SrLaO2I (Cmcm) by r²SCAN+rVV10 → ρ_calc 5.34 g/cm³, energy relative to competing phases -30 meV atom⁻¹, cohesive energy 5.78 eV atom⁻¹
Sc3Rh5B2 (P4/mbm) by DFT-r2SCAN → ρ_calc 8.08 g/cm³, energy relative to competing phases -53 meV atom⁻¹, cohesive energy 6.11 eV atom⁻¹, density of states at the Fermi level 0.36 per eV per atom
Ni3Te2 (P21/m) by DFT-r2SCAN → ρ_calc 8.27 g/cm³, energy relative to competing phases 13 meV atom⁻¹, cohesive energy 3.85 eV atom⁻¹, density of states at the Fermi level 0.74 per eV per atom
LiLa2AuO6 (P21/c) by DFT-PBE → ρ_calc 7.40 g/cm³, energy relative to competing phases 38 meV atom⁻¹, cohesive energy 5.26 eV atom⁻¹
Co2RuO4 (Imma) by DFT-r2SCAN → ρ_calc 6.71 g/cm³, energy relative to competing phases 87 meV atom⁻¹, cohesive energy 5.04 eV atom⁻¹, density of states at the Fermi level 0.39 per eV per atom
MgNiPtO4 (Imma) by r²SCAN+U → ρ_calc 7.36 g/cm³
LiBiCu2O4 (P4/mmm) by r²SCAN+rVV10 → ρ_calc 7.45 g/cm³, cohesive energy 4.05 eV atom⁻¹
ZrTiF6 (Fm-3m) by DFT-r2SCAN → ρ_calc 3.04 g/cm³, cohesive energy 5.66 eV atom⁻¹